First-principles data

At the PBE level, TiTaRuAl in P4mm shows a volume of 16 A^3/atom.